Computed values

CV2 in P-3m1 | HSE06 (remark: doubtful: it includes the strain energy of another functional's geometry) | ΔE_f: -0.64 eV atom⁻¹ [expt.: CV2 (phase not stated): formation enthalpy -0.504 eV/atom (298 K)]
IrSn2 in Fm-3m, No. 225 | RPA@r2SCAN | ΔE_f: -0.33 eV atom⁻¹
ordered Mo0.75W0.25Te0.5S0.5Se in Pm, No. 6, superlattice period 2 + 2 | rev-vdW-DF2 | ΔE_f: -0.59 eV atom⁻¹
Ba2CuPtSb2 in P-6m2, No. 187 | r2SCAN | ΔE_f: -0.98 eV atom⁻¹